compound  case  theory  remark  energy of mixing from PbI2 and PbBr2 as such sheets [meV/atom]
ordered PbI1.75Br0.25  2D sheet  LDA  doubtful: the cell and its end members may not have kept one structure  0.722